DFT results

According to harmonic transition-state theory on optB88-vdW//rev-vdW-DF2, the reaction MoCp2Cl2* + Al* → MoCp2Cl* + AlCl* on Mo(110) (remark: the same calculation in rev-vdW-DF2 missed its lab check on barriers; an adsorbate's ring lies on the surface, and has nearly left its metal; further bonds break past the saddle) has a log10 of the backward rate constant in s⁻¹ (300 °C, per site at unit coverages) of -12.7.

According to RPBE-D3//r2SCAN+rVV10, ClF3 on fluorinated anatase TiO2(101), 5.2 terminal + 5.2 bridging F per nm² (non-dissociative adsorption, θ = 0.86 nm⁻²) (remark: not checked against measurements) has an adsorption energy (negative if bound) of -0.18 eV.

At the r2SCAN+rVV10 level, the etch step (*Si)(*SiF)2SiF + H(g) → Si-H-Si, with the radical bridging the two atoms whose bond has parted (H• breaking the Si-Si chain bond) on fluorine-terminated silicon (110) with one Si-F bond per top-layer atom (A_cell = 1.25 nm²) shows a change in the cell's outward dipole (after the step, with any gaseous product gone, from the surface before the step) of 0.11 e Å.

According to LDA, (Sc + V)-doped rutile TiO2 (16-f.u. cell, Ti sites substituted with 1 Sc and 1 V) (minimum-energy configuration among those examined, no residual stress, sp. gr. Cm, rutile parent-cell axes (a ≤ b)) (remark: not checked against measurements; the cell is polar, so this may be a frozen ferroelectric's response; undoped rutile TiO2 comes out much too soft; includes local shifts around the defects) has an ionic polarization from formal charges of 6.8 μC/cm².

At the RPBE//rev-vdW-DF2 level, Al(CH3)2Cl adsorbed on Al-terminated RuAl(100) precovered with 11.2 CO per nm² (1.07 nm² cell) (remark: a rough estimate, and no saddle) shows an energy to press the molecule through the layer, relative to the gas of 5.66 eV.

According to RPBE on r2SCAN geometries, the recoil ejection of W from the surface of bare WC(0001), ending in W (outermost surface W, 3-fold coordinated to C, kicked straight out along the normal, lateral cell area 0.88 nm², 0 K) (remark: not checked against measurements; the free atom's calculated spin isn't the real one's) has a frozen-atom removal energy (to take neutral W far away with every atom frozen) of 11.62 eV.

At the LDA on PBEsol geometries level, randomly placed S atoms on Al sites in CuAl2 (I4/mcm) (2.9 per 100 lattice sites, or 4% of the Al sites) (remark: many defects may have changed form on relaxing) shows a density of states at the Fermi level of 0.32 states/(eV atom).

According to r2SCAN, an O atom (bonded to 2 Ga and 1 Zn; 2.43 Å from the defect) at an O vacancy (charge +2; the missing O was bonded to 3 In and 1 Ga; nearest metals In at 2.2 Å, In at 2.3 Å, In at 2.5 Å, Ga at 2.6 Å and Ga at 3.1 Å) in amorphous In-Ga-Zn oxide (In:Ga:Zn = 2:1:3) (remark: not checked against measurements; a learned potential made the glass; without the cell's charged background, about 0.2 eV higher per unit of positive charge; with the core hole its sign may differ) has an initial-state O 1s binding-energy shift (relative to its element's mean in the defect-free film) of -0.13 eV and an initial-state O 1s binding-energy shift (relative to the same atom without the defect) of -0.05 eV.

According to LAK on r2SCAN geometries, GaP (F-43m) with Sn on 1.56% of the Ga sites (3.9×10²⁰ cm⁻³) (periodic array of neutral dopants, at the undoped r2SCAN lattice, no spin-orbit coupling) (remark: not checked against measurements) has an energy of the conduction valley at L relative to the band edge (undoped host) of 0.229 eV, a change on doping in the energy of the conduction valley at L relative to the band edge of 0.001 eV, an energy of the conduction valley at Γ relative to the band edge (undoped host) of 0.660 eV and a change on doping in the energy of the conduction valley at Γ relative to the band edge of 0.060 eV.

At the r2SCAN+rVV10 level, a vacuum-separated Hf0.5Zr0.5O2 (111) slab containing 8 cation planes and constructed from the nonpolar orthorhombic structure (space group Pbcn) (indexing cell: 4.9 × 5.7 × 5.2 Å, cation order: alternating Hf/Zr planes, adsorbates: none) (remark: not checked against measurements; it may have no barrier to the lower form; only metastable) shows a mean cation Bader charge in cation layer 7 (counted from the face with the higher vacuum level) of 2.68 e and a mean cation Bader charge in cation layer 8 (counted from the face with the higher vacuum level) of 2.62 e.

At the ωB97M-V/SMD//B3LYP-D4 level, the second intermediate in the aqueous cleavage of the Si-Ge bond of Si(OH)2-Ge on an edge of a ten-atom cage cut from silicon and capped with H, as on a (100) face, with Si elsewhere (a cluster model of SiGe) by water (3 further explicit waters, in pure water, associative path; at this point: with the bond broken and a new group on the center) shows an intrinsic atomic orbital charge on the central Si of 1.57 e and an intrinsic atomic orbital charge on the leaving Ge of -0.47 e.

According to TASK on r2SCAN+rVV10 geometries, nitrogen-doped 2H-MoSe2 (P63/mmc) at a doping level of 3.2×10²⁰ atoms/cm³ (1% Se-site substitution) (layered bulk, neutral dopants in a periodic supercell, undoped r2SCAN+rVV10 lattice parameters, without SOC) (remark: not checked against measurements; its carriers are neither clearly free nor bound; the valence band edge is ill-defined) has a shift on doping of the lowest level into which the valence band edge splits (minority spin) of -0.238 eV, a spectral weight of the lowest level into which the valence band edge splits (minority spin) of 39 %, a shift on doping of the second-lowest level into which the valence band edge splits (minority spin) of 0.214 eV and a spectral weight of the second-lowest level into which the valence band edge splits (minority spin) of 59 %.